DFT results

1. monoclinic FrCr5Te8 (space group C2/m, no. 12): r2SCAN+rVV10 product of resistivity and electron mean free path along the least favourable axis 240 ×10⁻¹⁶ Ω m², degree of spin polarization of the current 97 %
2. monoclinic YCu2ScTe4 (space group P2/m, no. 10): r2SCAN+rVV10 average volume per atom 27 Å3/atom
3. tetragonal TiRh3Zn2 (space group P4/mmm, no. 123): r²SCAN bare plasma frequency ωpl 3.96 eV, rms Fermi velocity ⟨v_F²⟩^(1/2) 4.95 ×10⁵ m/s, ρλ 16.8 ×10⁻¹⁶ Ω m², ωp,min 3.87 eV, highest plasma frequency ωp in any direction 4.13 eV, resistivity × MFP along the best axis 15.6 ×10⁻¹⁶ Ω m²
4. orthorhombic TlInSiS4 (space group Pnma, no. 62): HSE computed minimum direct band gap 3.52 eV, computed fundamental gap including spin–orbit effects 3.29 eV, computed min. direct gap (incl. SOC) 3.32 eV